Formula  Symmetry  Theory  Result
K8CaTe6  I-42m  r2SCAN+rVV10  EFG tensor eigenvalue V<sub>zz</sub> for K 0.93 ×10²¹ V/m²; η<sub>Q</sub>(K) 0.69; absolute value of eQV_zz/h at the potassium nucleus 1.36 MHz; highest K NQR frequency 0.733 MHz; EFG tensor eigenvalue V<sub>zz</sub> for Ca 2.50 ×10²¹ V/m²; η<sub>Q</sub>(Ca) 0.00
C10H14CoN8O2  C2/m  r2SCAN+rVV10  EFG tensor eigenvalue V<sub>zz</sub> for Co -12.1 ×10²¹ V/m²; η<sub>Q</sub>(Co) 0.51; absolute value of eQV_zz/h at the cobalt nucleus 123 MHz; highest Co NQR frequency 25.6 MHz; EFG tensor eigenvalue V<sub>zz</sub> for O -11.9 ×10²¹ V/m²; η<sub>Q</sub>(O) 0.63